Calculated properties

InGa₃Sb₃As (Pmm2) by r2SCAN+SOC (remark: doubtful: it includes the strain energy of another functional's geometry) => ΔE_mix vs. Pmm2 InGa₃As₄ and Pmm2 InGa₃Sb₄ 27.12 meV/atom